Simulation summary

YScTi4Co2 (P-1), 2 + 2 superlattice; r²SCAN; ρ: 5.161 g/cm3; average nearest-neighbor distance: 2.464 Å; lattice constant a: 5.963 Å; unit cell dimension b: 6.275 Å; unit-cell parameter c: 7.751 Å; average bond length from Sc to its 2 closest atoms: 2.670 Å
Au2SrBaP2 (#119), (1+1) SL; r²SCAN; ρ: 7.687 g/cm3; average nearest-neighbor distance: 2.722 Å; lattice constant a: 4.408 Å; unit-cell parameter c: 15.14 Å; average bond length from Sr to its 12 closest atoms: 3.301 Å; average bond length from Ba to its 12 closest atoms: 3.418 Å
SnPbTe2 (P4/nmm), 4 + 4 superlattice; HSE06; ρ: 7.221 g/cm3; average nearest-neighbor distance: 3.183 Å; lattice constant a: 4.551 Å; unit-cell parameter c: 25.81 Å; average bond length from Pb to its 6 closest atoms: 3.235 Å; average bond length from Sn to its 6 closest atoms: 3.207 Å
YLiMg2 (#123), (1+1) SL; r²SCAN; ρ: 2.466 g/cm3; average nearest-neighbor distance: 3.088 Å; lattice constant a: 3.542 Å; unit-cell parameter c: 7.753 Å; average bond length from Y to its 8 closest atoms: 3.349 Å; average bond length from Li to its 8 closest atoms: 3.001 Å
TaNbTe4 (P3m1), 2 + 2 superlattice; r²SCAN+D3(BJ); ρ: 8.100 g/cm3; average nearest-neighbor distance: 2.792 Å; lattice constant a: 3.687 Å; unit-cell parameter c: 27.31 Å; average bond length from Nb to its 6 closest atoms: 2.796 Å; average bond length from Ta to its 6 closest atoms: 2.790 Å
NiC (#63); r²SCAN; ρ: 7.204 g/cm3; average nearest-neighbor distance: 1.684 Å; lattice constant a: 3.746 Å; unit cell dimension b: 6.939 Å; unit-cell parameter c: 2.508 Å; average bond length from C to its 2 closest atoms: 1.467 Å
NaPoSeS (#119), (1+1) SL; r²SCAN; ρ: 5.613 g/cm3; average nearest-neighbor distance: 2.851 Å; lattice constant a: 5.903 Å; unit-cell parameter c: 11.65 Å; average bond length from Se to its 6 closest atoms: 2.939 Å; average bond length from S to its 6 closest atoms: 2.940 Å
Ga2SbAs (#156), (3+3) SL; r²SCAN; ρ: 5.410 g/cm3; average nearest-neighbor distance: 2.527 Å; lattice constant a: 4.164 Å; unit-cell parameter c: 20.61 Å; average bond length from As to its 4 closest atoms: 2.511 Å; average bond length from Sb to its 4 closest atoms: 2.609 Å
Zn3Cd3SeSTe4 (#1), (2+2) SL; r²SCAN; ρ: 5.505 g/cm3; average nearest-neighbor distance: 2.573 Å; lattice constant a: 7.554 Å; unit cell dimension b: 8.691 Å; unit-cell parameter c: 10.61 Å; average bond length from S to its 4 closest atoms: 2.527 Å
rutile TiO2; HSE06; ρ: 4.284 g/cm3; average nearest-neighbor distance: 1.941 Å; lattice constant a: 4.584 Å; unit-cell parameter c: 2.946 Å; average bond length from Ti to its 6 closest atoms: 1.953 Å; vs measured: density = 4.2 g/cm³ (rutile, specific gravity), a = 4.6 Å (rutile)
CuAsSe (#62); r²SCAN; ρ: 5.612 g/cm3; average nearest-neighbor distance: 2.364 Å; lattice constant a: 11.74 Å; unit cell dimension b: 3.935 Å; unit-cell parameter c: 5.570 Å; average bond length from Se to its 4 closest atoms: 2.403 Å; vs measured: CuAsSe (Pbcn): density = 5.5 g/cm³ (single crystal, measured density)
AlGaNi2CoFeTi2 (#25), (1+1) SL; PBEsol; ρ: 7.285 g/cm3; average nearest-neighbor distance: 2.501 Å; lattice constant a: 4.078 Å; unit cell dimension b: 4.079 Å; unit-cell parameter c: 5.818 Å; average bond length from Co to its 8 closest atoms: 2.504 Å
GaAlCo2Sc (#67), (2+2) SL; r²SCAN; ρ: 5.768 g/cm3; average nearest-neighbor distance: 2.433 Å; lattice constant a: 5.619 Å; unit cell dimension b: 9.469 Å; unit-cell parameter c: 11.23 Å; average bond length from Ga to its 5 closest atoms: 2.316 Å
SrCaMo2O8 (P-1), 2 + 2 superlattice; r²SCAN; ρ: 4.476 g/cm3; average nearest-neighbor distance: 1.898 Å; lattice constant a: 6.939 Å; unit cell dimension b: 6.961 Å; unit-cell parameter c: 7.547 Å; average bond length from Sr to its 8 closest atoms: 2.563 Å
TaCoMo (Imma), 1 + 1 superlattice; PBEsol; ρ: 12.91 g/cm3; average nearest-neighbor distance: 2.616 Å; lattice constant a: 4.933 Å; unit cell dimension b: 4.979 Å; unit-cell parameter c: 7.037 Å; average bond length from Mo to its 6 closest atoms: 2.478 Å
Ni2Co2Nb3Ta (#107), (1+1) SL; r²SCAN; ρ: 10.15 g/cm3; average nearest-neighbor distance: 2.549 Å; lattice constant a: 4.441 Å; unit-cell parameter c: 11.53 Å; average bond length from Ni to its 9 closest atoms: 2.592 Å; average bond length from Co to its 9 closest atoms: 2.589 Å
Y8ON (#2), (2+2) SL; r²SCAN; ρ: 4.168 g/cm3; average nearest-neighbor distance: 2.190 Å; lattice constant a: 5.362 Å; unit cell dimension b: 6.431 Å; unit-cell parameter c: 18.95 Å; average bond length from O to its 4 closest atoms: 2.195 Å
TiZrSe2S2 (#11), (2+2) SL; r²SCAN+D3(BJ); ρ: 4.471 g/cm3; average nearest-neighbor distance: 2.500 Å; lattice constant a: 6.250 Å; unit cell dimension b: 3.609 Å; unit-cell parameter c: 11.89 Å; lattice angle β of the conventional cell: 90.19 deg
SnAu2Ag2GeO4 (#2), (2+2) SL; r²SCAN; ρ: 8.643 g/cm3; average nearest-neighbor distance: 2.036 Å; lattice constant a: 6.068 Å; unit cell dimension b: 6.122 Å; unit-cell parameter c: 9.041 Å; average bond length from Ge to its 2 closest atoms: 1.902 Å
ZrHfMg (#11), (2+2) SL; r²SCAN; ρ: 7.066 g/cm3; average nearest-neighbor distance: 3.094 Å; lattice constant a: 8.563 Å; unit cell dimension b: 3.216 Å; unit-cell parameter c: 10.70 Å; lattice angle β of the conventional cell: 110.3 deg
ZnMgC2N4 (#166), (2+2) SL; HSE06; ρ: 3.248 g/cm3; average nearest-neighbor distance: 1.466 Å; lattice constant a: 3.270 Å; unit-cell parameter c: 56.23 Å; average bond length from Mg to its 6 closest atoms: 2.199 Å; average bond length from Zn to its 6 closest atoms: 2.192 Å
ScZrLaSi (#38), (1+1) SL; r²SCAN; ρ: 5.041 g/cm3; average nearest-neighbor distance: 2.980 Å; lattice constant a: 4.419 Å; unit cell dimension b: 4.395 Å; unit-cell parameter c: 20.57 Å; average bond length from Zr to its 10 closest atoms: 3.107 Å
Mg4Ru2CuAg (P4/mmm), 3 + 3 superlattice; r²SCAN; ρ: 6.318 g/cm3; average nearest-neighbor distance: 2.721 Å; lattice constant a: 4.246 Å; unit-cell parameter c: 20.59 Å; average bond length from Cu to its 12 closest atoms: 2.801 Å; average bond length from Ag to its 12 closest atoms: 2.840 Å
Pb3NBi (#194); r²SCAN; ρ: 10.66 g/cm3; average nearest-neighbor distance: 2.693 Å; lattice constant a: 6.987 Å; unit-cell parameter c: 6.222 Å; average bond length from Pb to its 2 closest atoms: 2.493 Å
AuAgSr4O4F2 (#12); HSE06; ρ: 5.396 g/cm3; average nearest-neighbor distance: 2.262 Å; lattice constant a: 17.61 Å; unit cell dimension b: 3.928 Å; unit-cell parameter c: 6.793 Å; lattice angle β of the conventional cell: 97.31 deg
RuFeTa6 (#12), (2+2) SL; r²SCAN; ρ: 15.77 g/cm3; average nearest-neighbor distance: 2.737 Å; lattice constant a: 9.013 Å; unit cell dimension b: 6.434 Å; unit-cell parameter c: 9.028 Å; lattice angle β of the conventional cell: 90.01 deg
HgCdO2 (#14), (2+2) SL; r²SCAN+D3(BJ); ρ: 10.05 g/cm3; average nearest-neighbor distance: 2.217 Å; lattice constant a: 10.19 Å; unit cell dimension b: 3.353 Å; unit-cell parameter c: 6.672 Å; lattice angle β of the conventional cell: 90.28 deg
Zr3N (#167); r²SCAN; ρ: 6.541 g/cm3; average nearest-neighbor distance: 2.266 Å; lattice constant a: 5.670 Å; unit-cell parameter c: 15.74 Å; average bond length from Zr to its 2 closest atoms: 2.266 Å
NaAgCd2In2S6 (Pc), 2 + 2 superlattice; HSE06; ρ: 4.180 g/cm3; average nearest-neighbor distance: 2.491 Å; lattice constant a: 6.029 Å; unit cell dimension b: 8.191 Å; unit-cell parameter c: 13.89 Å; lattice angle β of the conventional cell: 115.7 deg
TaBaO3 (#221); r²SCAN; ρ: 8.853 g/cm3; average nearest-neighbor distance: 2.217 Å; lattice constant a: 4.096 Å; average bond length from Ta to its 6 closest atoms: 2.048 Å
Sc2Cu4Al3Ga3 (P6/mmm), 2 + 2 superlattice; r²SCAN; ρ: 5.679 g/cm3; average nearest-neighbor distance: 2.576 Å; lattice constant a: 5.177 Å; unit-cell parameter c: 15.98 Å; average bond length from Al to its 8 closest atoms: 2.541 Å; average bond length from Ga to its 8 closest atoms: 2.543 Å
Al4PtNi (#123), (1+1) SL; r²SCAN; ρ: 6.249 g/cm3; average nearest-neighbor distance: 2.467 Å; lattice constant a: 4.057 Å; unit-cell parameter c: 5.839 Å; average bond length from Pt to its 8 closest atoms: 2.549 Å; average bond length from Ni to its 8 closest atoms: 2.451 Å